Formula; Space group; Functional; K0 [GPa]
SbB3O6; C2, monoclinic; r2SCAN+rVV10; 63